Calculated properties

hawleyite (cadmium(II) sulfide), under uniaxial strain of +1.5% in the [111] direction by r2SCAN => theoretical band gap 1.49 eV [experimental value: unstrained CdS (cubic, F-43m): band gap 2.41 eV]
NiRu2W (I4/mmm, No. 139), lattice fixed to that of WCo2Ni by PBEsol => theoretical band gap 0.00 eV
C2TiW2 (Immm, No. 71) by HSE06 => theoretical band gap 0.00 eV
MgAg2TiSe4 (I-4), +2.25% shear strain between [110] and [001] by r2SCAN => theoretical band gap 1.35 eV
Mo2Nb4W3 (P-3m1, No. 164) by HSE06 => theoretical band gap 0.00 eV
AsLa2NbO8 (I-4m2, No. 119), biaxially strained by +2% in the (100) plane, cell otherwise fixed by GW (G₀W₀@HSE06) => theoretical band gap 6.91 eV
HfCdNAs (R-3m) by HSE06 => theoretical band gap 0.00 eV
GeSi4Sn (P3m1, No. 156) by PBE0-1/3 => theoretical band gap 1.76 eV
CaZr2Ir2 (I4/mmm), -3% biaxial strain in the (001) plane by r2SCAN => theoretical band gap 0.00 eV
Al2PSb (R3m), at 4 GPa by HSE06 => theoretical band gap 0.79 eV
IrTi2 (I4/mcm, No. 140), lattice fixed to that of Zr2Ir by PBEsol => theoretical band gap 0.00 eV
C2La2OS (Cm, No. 8) by LDA => theoretical band gap 2.07 eV